{"compound": "NaHClBr", "space_group": "#8", "system": "+0.75% biaxial strain in the (100) plane", "method": "HSE06+BSE", "binding energy of the lowest direct exciton [eV]": 0.991, "energy of the lowest bright exciton [eV]": 4.751, "refractive index at 589 nm with excitons": 1.843}
{"compound": "KICl2", "space_group": "#194", "method": "MACE-MPA-0 (machine-learned potential)", "elastic constant C11 [GPa]": 12.25, "elastic constant C12 [GPa]": 6.66, "elastic constant C13 [GPa]": 10.29, "elastic constant C33 [GPa]": 25.90, "elastic constant C44 [GPa]": -0.78}
{"compound": "Mn3CuN", "space_group": "P-4m2", "method": "PBEsol", "net magnetic moment [μB/atom]": 0.0}
{"compound": "Cu3PTe4", "space_group": "#215", "method": "PBEsol", "remark": "without LO-TO splitting", "highest zone-center phonon frequency [cm-1]": 258}